DFT results

- BiIn3Se6 in P2_1/m, Pb atom occupying a Bi lattice site, site fraction 1/4: optB88-vdW (remark: doubtful: it includes the strain energy of another functional's geometry) substitution energy 0.41 eV
- WReSe4, two-dimensional structure: optB88-vdW density of states within about 0.4 eV of the Fermi level 0.375 states/eV per atom
- Ta4Cr(100) in I4/m, 10.8 Å slab: DFT (PBEsol) work function 4.06 eV
- 4Hb-TaS2, Cd atom occupying a Ta lattice site (site 2 of 2), site fraction 1/12: r²SCAN+D3(BJ) lattice constant a 3.375 Å, lattice constant c 23.82 Å, mean distance from the doped site to its 6 nearest neighbours 2.673 Å, change in volume per atom 2.323 %
- NaMnBi in P4/nmm, neutral Mn interstitial, 24-atom cell: DFT (LDA) (remark: doubtful: the moment doesn't fit the electron count, so bands are partly filled on this k-mesh) net spin moment of the cell 3.294 μB, largest spin moment on one atom 3.465 μB
- Ga19Sn2P15Sb6 in Cm, middle pair: DFT (r2SCAN) (remark: doubtful) interaction energy of the pair (negative for attraction) -0.092 eV
- Ca4Ag3Ge in R-3m, neutral Ca vacancy (8-fold site), 32-atom supercell: mBEEF density of states within about 0.4 eV of the Fermi level 0.418 states/eV per atom
- NaCl-type BaO, Ce atom occupying a Ba lattice site, x_Ce = 25%: DFT (r2SCAN) (remark: doubtful: the moment doesn't fit the electron count, so bands are partly filled on this k-mesh) net spin moment of the cell 1.645 μB, largest spin moment on one atom 0.994 μB
- Mg4Pt2Ga3 in C2/m, (100) surface, 13.6 Å film: DFT (r2SCAN) mean distance to the nearest neighbour 2.632 Å, distance between the film's outermost nuclei 12.23 Å, shortest distance between two atoms 2.560 Å
- KRb3CdP2 in R3m: DFT (r2SCAN) elastic Debye temperature 157.8 K
- TiSnSSe3, neutral S vacancy (3-fold site) in a sheet, 36-atom supercell: HSE12s (remark: doubtful) density of states within about 0.4 eV of the Fermi level 0.118 states/eV per atom
- Rh2CuSi in Fm-3m, Zn substituting for Cu, 1 in 8: PET-OMat-S (machine-learned potential) substitution energy -0.57 eV
- Cd2Au2InSn in P-4m2: hybrid DFT (HSE06) (remark: doubtful: it includes the strain energy of another functional's geometry) energy of mixing from CdAuSn and CdAuIn in the F-43m structure -1.111 meV/atom
- CaAg2In(10-10) in P6_3/mmc, 12.3 Å slab: DFT (PBEsol) work function 3.39 eV
- V2CrC2 in Cmc2_1: WC density of states within about 0.4 eV of the Fermi level 0.646 states/eV per atom
- AgAl in P3m1, Zn atom occupying an Al lattice site (site 1 of 3), x_Zn = 3.7%: DFT (LDA) density of states within about 0.4 eV of the Fermi level 0.298 states/eV per atom
- Sr2Fe3O3S2 in Pbam, neutral O vacancy (6-fold site), 40-atom supercell: HSE03 net spin moment of the cell 46 μB, largest spin moment on one atom 3.439 μB
- WPt3 in Pmmn, neutral Pt vacancy (site 2 of 2), W-rich limit, 32-atom supercell: DFT (PBEsol) formation energy 1.64 eV
- Ti3O4 in I4/mmm, N atom occupying an O lattice site (4-fold site), site fraction 1/20: DFT (r2SCAN) density of states within about 0.4 eV of the Fermi level 0.331 states/eV per atom
- Si2CN4 in Pc, Se atom occupying a Si lattice site, site fraction 1/8: DFT (r2SCAN) lattice constant a 7.185 Å, lattice constant b 5.439 Å, lattice constant c 4.873 Å, mean distance from the doped site to its 4 nearest neighbours 1.978 Å, change in volume per atom -1.618 %
- ScIn2AlN4 in P2/m, C substituting for N (next to 2 Al, 3 In and 1 Sc), 1 in 16: MS0 (remark: doubtful) net spin moment of the cell 1 μB, largest spin moment on one atom 0.255 μB
- LaCu2GaGe(100) in P4/nmm, 8.4 Å slab: mBEEF work function 4.05 eV
- Ni3Sn4 in R-3m: DFT (LDA) density of states within about 0.2 eV of the Fermi level 0.394 states/eV per atom
- In3AsSSe2(100) in Pmn2_1, 6.2 Å slab: BEEF-vdW ionization energy 5.78 eV